SrCs2F4 (space group No. 139) by DFT (PBEsol) -> shear modulus (Hill average) 14.15 GPa, Young's modulus (Hill average) 37.20 GPa, elastic constant C11 70.80 GPa, elastic constant C12 11.48 GPa, elastic constant C13 18.70 GPa
BaLa2Fe (space group R-3m) by PET-OMat-S (machine-learned potential) -> shear modulus (Hill average) 7.33 GPa, Young's modulus (Hill average) 19.43 GPa, elastic constant C11 39.45 GPa, elastic constant C12 12.89 GPa, elastic constant C13 9.65 GPa, elastic constant C33 26.77 GPa
Ba5Sb2OSe (space group No. 123) by MACE-MPA-0 (machine-learned potential) -> shear modulus (Hill average) 18.69 GPa, Young's modulus (Hill average) 47.00 GPa, elastic constant C11 61.53 GPa, elastic constant C12 16.82 GPa, elastic constant C13 17.47 GPa, elastic constant C33 63.92 GPa
GaNi2S3 (space group No. 9) by PET-OMat-S (machine-learned potential) -> shear modulus (Hill average) 19.14 GPa, Young's modulus (Hill average) 53.63 GPa, Poisson's ratio (Hill average) 0.401, longitudinal speed of sound in a polycrystal 5.070 km/s, transverse speed of sound in a polycrystal 2.061 km/s, elastic Debye temperature 268.1 K
SnPb7Te8 (space group No. 225) by DFT (r2SCAN) -> shear modulus (Hill average) 26.75 GPa, Young's modulus (Hill average) 66.30 GPa, elastic constant C11 115.7 GPa, elastic constant C12 5.78 GPa, elastic constant C44 15.77 GPa
CuRu3Y2 (space group No. 166) by PET-MAD-S 1.6 (machine-learned potential) -> shear modulus (Hill average) 37.00 GPa, Young's modulus (Hill average) 101.7 GPa, elastic constant C11 188.5 GPa, elastic constant C12 142.0 GPa, elastic constant C13 85.48 GPa, elastic constant C33 213.6 GPa
CrGaB2O6 (space group R-3) by PET-OMat-S (machine-learned potential) -> shear modulus (Hill average) 102.6 GPa, Young's modulus (Hill average) 258.4 GPa, elastic constant C11 402.3 GPa, elastic constant C12 126.2 GPa, elastic constant C13 94.29 GPa, elastic constant C33 237.3 GPa
InAu6Ca2 (space group No. 225) by PET-MAD-S 1.6 (machine-learned potential) -> shear modulus (Hill average) 8.55 GPa, Young's modulus (Hill average) 24.77 GPa, elastic constant C11 122.9 GPa, elastic constant C12 58.22 GPa, elastic constant C44 1.89 GPa, Poisson's ratio (Hill average) 0.448
Ru4K2As3P (space group No. 38) by SevenNet-l3i5 (machine-learned potential) -> shear modulus (Hill average) 21.21 GPa, Young's modulus (Hill average) 53.60 GPa, Poisson's ratio (Hill average) 0.264, longitudinal speed of sound in a polycrystal 3.421 km/s, transverse speed of sound in a polycrystal 1.937 km/s, elastic Debye temperature 230.0 K
Zr7Te (space group No. 225) by MACE-MPA-0 (machine-learned potential) -> shear modulus (Hill average) 28.13 GPa, Young's modulus (Hill average) 77.71 GPa, elastic constant C11 120.4 GPa, elastic constant C12 103.5 GPa, elastic constant C44 59.24 GPa, Poisson's ratio (Hill average) 0.381
SnGe2 (space group No. 20) by SevenNet-0 (machine-learned potential) -> shear modulus (Hill average) 7.55 GPa, Young's modulus (Hill average) 21.44 GPa, Poisson's ratio (Hill average) 0.420, Vickers hardness (empirical estimate) 1.139 GPa, longitudinal speed of sound in a polycrystal 3.010 km/s, transverse speed of sound in a polycrystal 1.115 km/s
SnScF5 (space group No. 71) by PET-MAD-S 1.6 (machine-learned potential) -> shear modulus (Hill average) 21.36 GPa, Young's modulus (Hill average) 58.22 GPa, Poisson's ratio (Hill average) 0.363, longitudinal speed of sound in a polycrystal 5.300 km/s, transverse speed of sound in a polycrystal 2.458 km/s, elastic Debye temperature 318.3 K
Ru2ScP2 (space group No. 139) by PET-MAD-S 1.6 (machine-learned potential) -> shear modulus (Hill average) 98.15 GPa, Young's modulus (Hill average) 245.5 GPa, elastic constant C11 304.5 GPa, elastic constant C12 97.49 GPa, elastic constant C13 90.25 GPa, elastic constant C33 310.6 GPa
CdInPS (space group R3m) by PET-OMAD-S (machine-learned potential) -> shear modulus (Hill average) 24.74 GPa, Young's modulus (Hill average) 65.32 GPa, elastic constant C11 100.2 GPa, elastic constant C12 42.35 GPa, elastic constant C13 37.76 GPa, elastic constant C33 107.9 GPa
TaRu4NiAl2 (space group R-3m) by SevenNet-l3i5 (machine-learned potential) -> shear modulus (Hill average) 59.97 GPa, Young's modulus (Hill average) 165.2 GPa, elastic constant C11 321.9 GPa, elastic constant C12 182.0 GPa, elastic constant C13 169.0 GPa, elastic constant C33 342.5 GPa
AlAg6Co (space group No. 123) by PET-OMat-S (machine-learned potential) (remark: not the ground state) -> shear modulus (Hill average) 27.38 GPa, Young's modulus (Hill average) 75.03 GPa, elastic constant C11 120.3 GPa, elastic constant C12 81.00 GPa, elastic constant C13 88.12 GPa, elastic constant C33 109.8 GPa
Al2AuPd (space group No. 164), on the lattice of PdAuIn2 by MACE-MPA-0 (machine-learned potential) -> shear modulus (Hill average) 9.25 GPa, Young's modulus (Hill average) 24.81 GPa, elastic constant C11 38.36 GPa, elastic constant C12 9.88 GPa, elastic constant C13 7.28 GPa, elastic constant C33 140.5 GPa
SnCu2Zr (space group No. 194) by PET-OMat-S (machine-learned potential) -> shear modulus (Hill average) 41.05 GPa, Young's modulus (Hill average) 110.1 GPa, elastic constant C11 175.4 GPa, elastic constant C12 121.5 GPa, elastic constant C13 73.02 GPa, elastic constant C33 162.1 GPa
Cu2SiSe2Te (space group No. 44) by PET-OMat-S (machine-learned potential) -> shear modulus (Hill average) 26.20 GPa, Young's modulus (Hill average) 68.51 GPa, Poisson's ratio (Hill average) 0.307, longitudinal speed of sound in a polycrystal 4.212 km/s, transverse speed of sound in a polycrystal 2.221 km/s, elastic Debye temperature 260.1 K
ZrZnCu2Se4 (space group No. 39) by PET-OMat-S (machine-learned potential) -> shear modulus (Hill average) 12.15 GPa, Young's modulus (Hill average) 33.84 GPa, highest zone-centre vibration of the computed cell 265.9 cm⁻¹, energy relative to the I-42m order 59.27 meV/atom, Poisson's ratio (Hill average) 0.393, longitudinal speed of sound in a polycrystal 3.626 km/s
Al6N5As (space group R3) by SevenNet-l3i5 (machine-learned potential) -> shear modulus (Hill average) 77.56 GPa, Young's modulus (Hill average) 200.1 GPa, elastic constant C11 273.9 GPa, elastic constant C12 122.1 GPa, elastic constant C13 90.91 GPa, elastic constant C33 275.9 GPa
Cu2CdSnS2Se2 (space group Amm2) by PET-MAD-S 1.6 (machine-learned potential) -> shear modulus (Hill average) 22.16 GPa, Young's modulus (Hill average) 59.46 GPa, highest zone-centre vibration of the computed cell 313.8 cm⁻¹, energy relative to the Fmm2 order -1.227 meV/atom, Poisson's ratio (Hill average) 0.342, longitudinal speed of sound in a polycrystal 4.180 km/s
Ni7Al (space group No. 10) by SevenNet-0 (machine-learned potential) -> shear modulus (Hill average) 72.23 GPa, Young's modulus (Hill average) 194.5 GPa, Poisson's ratio (Hill average) 0.346, longitudinal speed of sound in a polycrystal 6.099 km/s, transverse speed of sound in a polycrystal 2.958 km/s, elastic Debye temperature 444.9 K
C14H4F6N4 (space group No. 2) by r2SCAN+D3(BJ) -> shear modulus (Hill average) 4.69 GPa, Young's modulus (Hill average) 12.46 GPa, Poisson's ratio (Hill average) 0.328